Simulation summary

r2SCAN gives SrInGe in C2/m a density of electronic states g(E) within roughly 0.2 eV on either side of the Fermi level of 0.186 states/eV per atom, an intraband plasma frequency ω<sub>p</sub> (isotropic average) of 2.663 eV and a direction-averaged ρλ of 50.20 10⁻¹⁶ Ω m².